DFT results

## e + Co(C2H4)2 → C2H4 + Co(C2H4)+ + 2e (dissociative ionization, gas phase)
CCSD(T)//ωB97X-D3(BJ) results
remark: not checked against measurements; a large triples correction
thermochemical threshold at 0 K: 8.16 eV

## gas-phase dissociative ionization e⁻ + Ti(OEt)4 → Ti(OEt)3 + OEt⁺ (rearranged) + 2 e⁻
ωB97M-V//ωB97X-D3(BJ) results
remark: not checked against measurements
thermochemical threshold at 0 K: 10.13 eV

## polar dissociation PbH3 + e⁻ → H⁻ + PbH2⁺ (weakly associated fragments) + e⁻ in the gas phase
ωB97M-V//ωB97X-D3(BJ) results
remark: not checked against measurements
thermochemical threshold at 0 K: 7.32 eV

## the gas-phase dissociative electron attachment e⁻ + SiH3(NCO) → SiH3 + NCO⁻
B2GP-PLYP-D3(BJ)//ωB97X-D3(BJ) results
remark: not checked against measurements
thermochemical threshold at 0 K: 1.46 eV

## gas-phase electron-impact dissociative ionization e + OsO2Cl → OsO2⁺ + Cl + 2e
CCSD(T)//ωB97X-D3(BJ) results
remark: not checked against measurements; some of this molecule's thresholds have a large triples correction
thermochemical threshold at 0 K: 13.90 eV

## gas-phase dissociative electron attachment e⁻ + Hf(OMe) → Hf + OCH3⁻
ωB97M-V//ωB97X-D3(BJ) results
remark: not checked against measurements; an atom's spin-orbit lowering may be too small
thermochemical threshold at 0 K: 3.69 eV

## gas-phase negative ion formation via e⁻ + InOI → InO⁻ + I
CCSD(T)//ωB97X-D3(BJ) results
remark: not checked against measurements
thermochemical threshold at 0 K: -0.16 eV

## gas-phase dissociative ionization e⁻ + AlMe(NMe3) → AlMe + NMe3⁺ + 2 e⁻
PBE0-D3(BJ)//ωB97X-D3(BJ) results
remark: not checked against measurements
thermochemical threshold at 0 K: 8.14 eV

## the gas-phase dissociative ionization e⁻ + Te(NH2) → Te + NH2⁺ + 2 e⁻
CCSD(T)//ωB97X-D3(BJ) results
remark: not checked against measurements
thermochemical threshold at 0 K: 13.29 eV

## electron-induced heterolysis C6F12O → (CF3)2CFCO⁺ + C2F5⁻ in the gas phase, parent molecule: perfluoro(2-methyl-3-pentanone)
B2GP-PLYP-D3(BJ)//ωB97X-D3(BJ) results
remark: not checked against measurements
thermochemical threshold at 0 K: 9.83 eV

## gas-phase dissociative electron attachment e⁻ + Mo(SiMe3)F5 → Mo(SiMe3)F4⁻ + F
PBE0-D3(BJ)//ωB97X-D3(BJ) results
remark: not checked against measurements; the neutral has a lower form
thermochemical threshold at 0 K: 0.73 eV

## the gas-phase dissociative ionization e⁻ + GeH3I → GeH2I + H⁺ + 2 e⁻
B2GP-PLYP-D3(BJ)//ωB97X-D3(BJ) results
remark: not checked against measurements
thermochemical threshold at 0 K: 16.94 eV

## the gas-phase dissociative ionization e⁻ + YCl2(OEt) → YCl2 + OEt⁺ (rearranged) + 2 e⁻
ωB97M-V//ωB97X-D3(BJ) results
remark: not checked against measurements
thermochemical threshold at 0 K: 11.32 eV

## gas-phase dissociative electron attachment e⁻ + YH(OMe)2 → Y(OMe)2⁻ + H
ωB97M-V//ωB97X-D3(BJ) results
remark: not checked against measurements
thermochemical threshold at 0 K: 2.23 eV

## gas-phase ion-pair formation e⁻ + SiEt(OMe)2 → SiEt(OMe)⁺ + OCH3⁻ + e⁻
CCSD(T)//ωB97X-D3(BJ) results
remark: not checked against measurements
thermochemical threshold at 0 K: 9.65 eV

## the gas-phase dissociative ionization e⁻ + IrF2 → IrF + F⁺ + 2 e⁻
PBE0-D3(BJ)//ωB97X-D3(BJ) results
remark: not checked against measurements
thermochemical threshold at 0 K: 22.30 eV

## the gas-phase dissociative ionization e⁻ + Hf(NH3) → Hf + NH3⁺ + 2 e⁻
r²SCAN-D4//ωB97X-D3(BJ) results
remark: not checked against measurements; an atom's spin-orbit lowering may be too small
thermochemical threshold at 0 K: 10.65 eV

## dissociative ionization of gaseous Au(N2) to Au + N2⁺ + 2 e⁻ by electron impact
ωB97M-V//ωB97X-D3(BJ) results
remark: not checked against measurements; unsure, as CCSD(T) disagrees
thermochemical threshold at 0 K: 15.98 eV

## electron-induced loss of a singly charged bromine cation from gas-phase SbClBr2 leaving neutral SbClBr and 2 free electrons
B2GP-PLYP-D3(BJ)//ωB97X-D3(BJ) results
remark: not checked against measurements
thermochemical threshold at 0 K: 14.44 eV

## gas-phase dissociative electron attachment e⁻ + Hf(OMe)3(SMe) → Hf(OMe)3⁻ + SMe
ωB97M-V//ωB97X-D3(BJ) results
remark: not checked against measurements
thermochemical threshold at 0 K: 3.56 eV

## gas-phase negative-ion formation process TaI + e⁻ → I⁻ + Ta
ωB97M-V//ωB97X-D3(BJ) results
remark: not checked against measurements; includes a large, rough spin-orbit shift; a ground state's spin is unsure; an atom's spin-orbit lowering may be too small
thermochemical threshold at 0 K: -0.75 eV

## the gas-phase ion-pair formation e⁻ + Sn(GeH3)Cl3 → SnCl3⁻ + GeH3⁺ + e⁻
PBE0-D3(BJ)//ωB97X-D3(BJ) results
remark: not checked against measurements
thermochemical threshold at 0 K: 6.63 eV

## the gas-phase ion-pair formation e⁻ + MoHF2 → MoHF⁺ + F⁻ + e⁻
r²SCAN-D4//ωB97X-D3(BJ) results
remark: not checked against measurements
thermochemical threshold at 0 K: 10.78 eV

## gas-phase dissociative attachment (e + Zr(NH2)2 → NH2 + Zr(NH2)⁻)
ωB97M-V//ωB97X-D3(BJ) results
remark: not checked against measurements; a ground state's spin is unsure; spin-contaminated
thermochemical threshold at 0 K: 3.81 eV